First-principles data

* GaAs (F-43m), interstitial O at the Ga core of the 30° Shockley partial, Burgers vector 1/6⟨112⟩, line along ⟨110⟩, glide plane (111), core structure: glide set, with its core atoms paired along the line, one defect per 16.0 Å of line: DFT-r2SCAN distance from O to its nearest atom (at the core, charge 0) 1.84 Å, Löwdin charge of O (at the core, charge 0) -0.74 e, distance of its best site from the core's centre (charge 0) 1.1 Å, excess Voronoi volume of its best site in the clean core (charge 0) 0.8 %
* GaN (P63mc), interstitial O at the threading mixed (a+c) dislocation, Burgers vector 1/3⟨11-23⟩, line along [0001], glide plane (1-100), lowest core structure found, one defect per 10.4 Å of line: DFT-r2SCAN distance from O to its nearest atom (at the core, charge +1) 1.87 Å, Löwdin charge of O (at the core, charge +1) -0.70 e, distance of its best site from the core's centre (charge +1) 0.9 Å, excess Voronoi volume of its best site in the clean core (charge +1) 2.8 %